Calculated properties

Compound, Case, Theory, Remark, Result
a-Ta2O5 with OH coverage of 4.7 nm⁻², "Mo atom (bonded to 2 O and 2 Cl, and to 2 O of the surface) of intact adsorbed MoO2Cl2, surface concentration Γ = 0.79 nm⁻²", PBEsol ΔSCF on r²SCAN+rVV10 geometries, "its lab check passed, but had no case like this; one small patch, and a learned potential made the glass; the surface is metastable, as it has a lower form; its calibration, in a metal, may not carry over; less sure, as electrons probably drifted into a level that the hole pulls down; functionals disagree widely; less sure for a transition metal in a compound", "Mo 3d5/2 binding energy (referenced to the vacuum level of the adsorbate-free surface, calibrated to one measured line) 236.90 eV"
adsorbate-free Ru(0001), "Mo atom (bonded to 8 C, and to 4 Ru of the surface) of intact adsorbed Mo(C6H6)2, surface concentration Γ = 0.99 nm⁻²", r²SCAN ΔSCF on r²SCAN+rVV10 geometries, "its lab check passed, but had no case like this; partly dissociated, with a bond stretched by over 18%; its calibration, in a metal, may not carry over; at best metastable, as a reacted form is lower; less sure for a transition metal in a compound", "binding energy of the Mo 3d5/2 photoemission line (zero at the Fermi level, calibrated using one measured line) 227.96 eV"
bare Mo(110), "surface Mo atom (bonded to 10 Mo, and to Ti and I of the adsorbate; level with the adsorbate-free surface's top heavy atom; one of 4 alike) beside reacted TiI4 (split into I3Ti (on Mo) and I (on Mo)), coverage 0.89 per nm²", PBEsol ΔSCF on r²SCAN+rVV10 geometries, "its lab check passed, but had no case like this; other products may be lower", "binding energy of the Mo 3d5/2 photoemission line (zero at the Fermi level, calibrated using one measured line) 227.57 eV; XPS chemical shift of Mo 3d5/2 from the substrate component -0.33 eV"
clean m-HfO2(001), "Mo atom (in F4Mo; bonded to 4 F, and to 2 O of the surface) of reacted MoF6 (split into F4Mo (on Hf and O) and 2 × F (on Hf)), surface concentration Γ = 0.95 nm⁻²", r²SCAN ΔSCF on r²SCAN+rVV10 geometries, "its lab check passed, but had no case like this; the surface is metastable, as it has a lower form; its calibration, in a metal, may not carry over; other products may be lower; less sure, as electrons probably drifted into a level that the hole pulls down; functionals disagree widely; less sure for a transition metal in a compound", "Mo 3d5/2 binding energy (referenced to the vacuum level of the adsorbate-free surface, calibrated to one measured line) 240.06 eV"
bare hexagonal La2O3(0001), "Mo atom (bonded to 6 F, and to O of the surface) of intact adsorbed MoF6, coverage 0.83 per nm²", r²SCAN ΔSCF on r²SCAN+rVV10 geometries, "its lab check passed, but had no case like this; partly dissociated, with a bond stretched by over 18%; its calibration, in a metal, may not carry over; at best metastable, as a reacted form is lower; a bond of the surface opens; a little less sure, as it converged slowly; functionals disagree widely; less sure for a transition metal in a compound", "Mo 3d5/2 binding energy (referenced to the vacuum level of the adsorbate-free surface, calibrated to one measured line) 238.33 eV"
α-cristobalite SiO2(101) with 4.9 single silanols per nm², "Mo atom (in a molecule with no bond to the surface; bonded to 12 C) of intact adsorbed Mo(C6H6)2, coverage 0.61 per nm²", r²SCAN ΔSCF on r²SCAN+rVV10 geometries, "its lab check passed, but had no case like this; its calibration, in a metal, may not carry over; less sure for a transition metal in a compound", "Mo 3d5/2 binding energy (referenced to the vacuum level of the adsorbate-free surface, calibrated to one measured line) 232.60 eV"
adsorbate-free Ta(110), "Mo atom (in F4Mo; bonded to 4 F, and to 2 Ta of the surface) of reacted MoF6 (split into F4Mo (on Ta) and 2 × F (on Ta)), surface concentration Γ = 0.81 nm⁻²", r²SCAN ΔSCF on r²SCAN+rVV10 geometries, "its lab check passed, but had no case like this; its calibration, in a metal, may not carry over; other products may be lower; less sure for a transition metal in a compound", "binding energy of the Mo 3d5/2 photoemission line (zero at the Fermi level, calibrated using one measured line) 228.21 eV"
adsorbate-free β-Si3N4(0001), "Mo atom (in C5MoO5; bonded to 5 C, and to N and Si of the surface) of reacted Mo(CO)6 (split into C5MoO5 (on N and Si) and CO (on N and Si)), surface concentration Γ = 0.67 nm⁻²", r²SCAN ΔSCF on r²SCAN+rVV10 geometries, "its lab check passed, but had no case like this; the surface is metastable, as it has a lower form; its calibration, in a metal, may not carry over; other products may be lower; less sure for a transition metal in a compound", "Mo 3d5/2 binding energy (referenced to the vacuum level of the adsorbate-free surface, calibrated to one measured line) 233.98 eV"
bare Au(111), "Mo atom (in Cl4Mo; bonded to 4 Cl, and to 2 Au of the surface) of the adsorbed product of the step MoCl5 → MoCl4* + Cl*, coverage 0.86 per nm²", RPBE ΔSCF on r²SCAN+rVV10 geometries, "its lab check passed, but had no case like this; the real surface's full reconstruction is left out; its calibration, in a metal, may not carry over; the product may have lower forms; about the mean of a spin-split line; less sure for a transition metal in a compound", "binding energy of the Mo 3d5/2 photoemission line (zero at the Fermi level, calibrated using one measured line) 228.46 eV"